Calculated properties

Crystal  Space group  System  Functional  Result
Sr₃Ni₂O₆  R3̄c  T = 600 K  r²SCAN+U  lattice thermal conductivity (a) 2.4 W/(m K); lattice thermal conductivity (b) 2.4 W/(m K); lattice thermal conductivity (c) 3.0 W/(m K)
Ca₂Mg₂As₂O  I4/mmm  holes in the valence band  r²SCAN with spin–orbit coupling  Seebeck coefficient at 300 K (doping 1e+18 per cm³) 506 μV/K; Seebeck coefficient at 300 K (doping 1e+19 per cm³) 313 μV/K; Seebeck coefficient at 300 K (doping 1e+20 per cm³) 151 μV/K; Seebeck coefficient at 300 K (doping 1e+21 per cm³) 65 μV/K
Ca₂ZnN₂  I4/mmm  T = 600 K  r²SCAN  median free path (heat carriers) 13 nm; median speed (heat carriers) 3.3 km/s; median lifetime (heat carriers) 3.7 ps
SrCaSn  Pnma  -  r²SCAN  specific heat at 300 K 0.301 J/(g K)